DFT results

With r2SCAN molecular dynamics, we obtain for one impact of a neutral 25 eV Ar atom on α-quartz SiO2(0001) bearing 9.7 nm⁻² geminal silanols, OH-to-F exchanged at 9.7 nm⁻² (normal incidence, aimed 0.1 Å from the highest Si atom, on a line passing 0.91 Å from an F 1.3 Å above the top and 0.10 Å from an Si at the top, slab at 0 K, depths below the host's highest atom, negative above it) (remark: the total energy wasn't well conserved; one trajectory, not a mean) an E_kin,proj(t = 1.2 fs) of 25.00 eV, an E_kin,proj(t = 7.1 fs) of 24.87 eV, an E_kin,proj(t = 13 fs) of 23.46 eV, an E_kin,proj(t = 20.4 fs) of 15.19 eV, an E_kin,proj(t = 29.8 fs) of 8.00 eV and an E_kin,proj(t = 44.2 fs) of 2.17 eV.
Calculations on one impact of a neutral 25 eV Xe atom on initially bare Si(100), with buckled dimers (p(2×2)), after adding 13.5 F per nm² (incident along the normal, on a line that passes 0.72 Å from F 1.0 Å above the top and 1.81 Å from Si 0.2 Å below the top, slab at 0 K, at the moment of the greatest force on the projectile) with r2SCAN molecular dynamics (remark: the total energy wasn't well conserved; one trajectory, not a mean) yield a projectile KE of 16.60 eV.